Calculated properties

H interstitial near the interface of SiO2 and Si0.5Ge0.5(001) strained to Si (0.4 Å inside a-SiO2 from interface 2, Si coordination number 1 (q = +1) and 1 (q = -1)) was studied in TASK (remark: one site in one model; its rebonding leaves an atom further out short of a bond; the same calculation in HSE06 missed its lab check), where its transition level above valence band of Si0.5Ge0.5 (0/-1) equals 0.28 eV.